{"formula": "free-standing Hf0.5Zr0.5O2 slab (parent phase: monoclinic P21/c, orientation: (-101), cation layers: 8)", "case": "3 HF adsorbed on each side of the slab per 35 Å² cell, alternating Hf and Zr cation planes", "xc": "one-shot HSE06 on r²SCAN+rVV10 orbitals and geometries", "remark": "not checked against measurements; sensitive to the arrangement of H; the k-mesh can miss a band edge", "energy from the valence band maximum to the vacuum level (average of both surfaces) [eV]": 8.81, "depth of the conduction band minimum below the vacuum level, averaged over both faces [eV]": 3.28, "theoretical band gap (counting any surface states) [eV]": 5.53}
{"formula": "free-standing ZrO2 slab (parent phase: monoclinic P21/c, orientation: (010), cation layers: 6)", "case": "27 Å² surface cell, 2 NH3 added to each of the top and bottom faces", "xc": "HSE06 on r²SCAN+rVV10 geometries", "remark": "this method missed its lab check; sensitive to the arrangement of H; the k-mesh can miss a band edge", "ionization energy (IE) from the bulk VBM to the mean vacuum level of the two faces [eV]": 5.49}
{"formula": "free-standing HfO2 slab (parent phase: monoclinic P21/c, orientation: (011), cation layers: 8)", "case": "37 Å² surface cell, 5 H2O added to each of the top and bottom faces", "xc": "one-shot HSE06 on r²SCAN+rVV10 orbitals and geometries", "remark": "not checked against measurements; some molecules are loosely bound and turn easily; sensitive to the arrangement of H; the k-mesh can miss a band edge", "energy from the valence band maximum to the vacuum level (average of both surfaces) [eV]": 6.22, "depth of the conduction band minimum below the vacuum level, averaged over both faces [eV]": 0.76, "theoretical band gap (counting any surface states) [eV]": 5.47}